We ran PBE0 on monoclinic Cu2 Ni1 O4 Si1 [P2/m] (+1.6% [001] uniaxial strain) and found that its maximum atom-resolved spin moment is 1.712 Bohr magnetons, its strain energy is 2.220 meV atom⁻¹ and its uniaxial stress (+ tensile, − compressive) is 4.498 GPa.

When orthorhombic Cd1 Fe3 [Cmmm] is calculated with WC (remark: doubtful: a reported test of magnetic order or of stability may not show what is said of it), the maximum atom-resolved spin moment is 2.551 Bohr magnetons.